## gaseous YCl3(thf)⁻, doublet, anion of: trichloro(tetrahydrofuran)yttrium
ωB97X-D3(BJ) results
highest Hirshfeld spin population on one Cl atom: 0.02
Hirshfeld spin population on the tetrahydrofuran ligand: 0.11

## gaseous NbCl4(OiPr)⁺, doublet, cation of: tetrachloro(isopropoxo)niobium
ωB97X-D3(BJ) results
remark: the ion is at best metastable
highest Hirshfeld spin population on one Cl atom: 0.50
Hirshfeld spin population on the isopropoxo ligand: 0.00